DFT results

1. AuHg2GaTe4 (space group I-42m): MACE-MPA-0 (machine-learned potential) lowest Γ-point phonon frequency excluding acoustic modes (imaginary reported as negative) 21.22 cm-1
2. AgAu3In8 (space group Pm-3m): LDA bulk modulus 76 GPa
3. L12 FePd3 (space group Pm-3m), at 2.5 GPa: GGA-PBEsol average DOS within approximately ±0.2 eV of the Fermi level 0.923 states/eV per atom, Fermi velocity averaged over the Fermi surface 2.964 10⁵ m/s, spin polarization near the Fermi level -48.87 %, largest local spin magnetic moment μ$_{spin}$ 3.316 μB [observed: FePd3 (Cu3Au type, Pm-3m) at ambient pressure: ordered moment = 2.86 μB (for Fe)]
4. Zn$_{2}$MgAsClI$_{2}$ (space group Pm, No. 6): PET-MAD-S 1.6 (machine-learned potential) lowest Γ-point phonon frequency excluding acoustic modes (imaginary reported as negative) 33.66 cm-1
5. MoReSi (space group P-62m): BEEF-vdW V/N 14 Å^3/atom
6. InZnRh$_{2}$ (space group P4/mmm, No. 123): HSE12s average DOS within approximately ±0.2 eV of the Fermi level 0.258 states/eV per atom, Fermi velocity averaged over the Fermi surface 7.831 10⁵ m/s
7. Sr2MnO2F2 (space group I4/mmm): GGA-PBEsol (remark: not the ground state) formation enthalpy -2.9 eV per atom
8. Li$_{3}$Cl$_{2}$At (space group Imm2, No. 44): r2SCAN+D3(BJ) m$_{e}$* 0.40 m_e
9. AgSr$_{2}$LiO$_{4}$ (space group P4/mmm, No. 123), -1.5% strain applied along the [001] axis: HSEsol calculated lowest direct band-gap energy E$_{dir}$ 2.462 eV, energy relative to the unstrained structure 1.633 meV atom⁻¹, uniaxial normal stress (compression negative) -2.621 GPa
10. Au$_{2}$KSbSe$_{4}$ (space group I$\bar{4}$2m, No. 121): GGA-PBEsol average DOS within approximately ±0.2 eV of the Fermi level 0.557 states/eV per atom
11. Ta$_{2}$BaK$_{2}$O$_{7}$ (space group I4/mmm, No. 139), pressure: 8 GPa: HSE calculated lowest direct band-gap energy E$_{dir}$ 3.982 eV
12. SnCu$_{4}$SiS$_{6}$ (space group Cm, No. 8), biaxial ε$_{∥}$ = -2.4%, (001) plane: GGA-PBEsol lowest Γ-point phonon frequency excluding acoustic modes (imaginary reported as negative) 62.32 cm-1